crystal  symmetry  theory  maximum local magnetic moment [Bohr magnetons]  μ0M [T]  ferromagnetic stabilization energy relative to the lowest competing magnetic order [meV per magnetic atom]
OsBa2O5  P4/mmm, No. 123  DFT (r2SCAN)  0.72  0.00  -115.1
CrSeI  I41md, No. 109  DFT (r2SCAN)  3.01  0.44  48
Mn2NiZnO6  R3, No. 146  DFT (PBE)  2.37  0.48  -114
Fe2NaKO4  P21, No. 4  DFT (PBE)  3.23  0.00  -637